crystal & system & functional & remark & core-level C 1s binding energy (from the Fermi level, calibrated to one measured line) [eV] \\
\hline
NH/TiN(111) (1 ML, bulk-continuation N sites) & C atom (in C4H10AlO; bonded to 3 H and C; one of 2 alike) of the adsorbed product of the step N-H* + AlMe2(OiPr) → N-AlMe(OiPr)* + CH4, surface coverage 1.08 nm⁻² & PBEsol ΔSCF on r2SCAN+rVV10 geometries & its lab check passed, but had no case like this; an idealized termination; the product may have lower forms; the hole is probably overscreened in this small cell & 285.89 \\